First-principles data

Within r²SCAN+rVV10, Rh(111) on HfO2(001) (baddeleyite structure) (remark: this method failed a lab check: a work of adhesion's change between two substrates) is found to have a separation work of 1.59 J/m², an adhesion work (no more than twice the surface energy of the metal) of 1.59 J/m² and a θ<sub>c</sub> of 114 °. F-43m CdS(110) on Pm-3m Ca3SnO(110) was studied in r²SCAN+rVV10, where its ideal work of separation (W<sub>sep</sub>) equals 1.29 J/m², its shortest interatomic distance across the interface equals 2.57 Å and its interface dipole (ID) equals 2.31 eV. Pm-3m RuAl(100) on Fm-3m CoO(100) was studied in r²SCAN+rVV10 (remark: this method failed a lab check: work of separation), where its ideal work of separation (W<sub>sep</sub>) equals 3.74 J/m². Within r²SCAN+rVV10, face-centered cubic Ag(111) on cubic CaF<sub>2</sub>(111) (remark: this method failed a lab check: work of separation) is found to have an ideal work of separation (W<sub>sep</sub>) of 0.413 J/m². Fd-3m MgIn2S4(100) on I41/amd In2S3(001) was studied in r²SCAN+rVV10, where its ideal work of separation (W<sub>sep</sub>) equals 0.359 J/m², its shortest interatomic distance across the interface equals 2.61 Å and its interface dipole (ID) equals 0.235 eV. Within r²SCAN+rVV10, cubic HfN(100) on scheelite CaWO<sub>4</sub>(001) (remark: this method failed a lab check: work of separation) is found to have an ideal work of separation (W<sub>sep</sub>) of 1.66 J/m². Within r²SCAN+rVV10, orthorhombic PbZrO<sub>3</sub>(001) on tetragonal CdSnAs<sub>2</sub>(100) is found to have an ideal work of separation (W<sub>sep</sub>) of 0.496 J/m², a shortest interatomic distance across the interface of 1.82 Å and an interface dipole (ID) of -0.831 eV. Cmcm ZrSi2(010) on I-42m Cu2ZnGeS4(001) was studied in r²SCAN+rVV10 (remark: this method failed a lab check: work of separation), where its ideal work of separation (W<sub>sep</sub>) equals 1.77 J/m².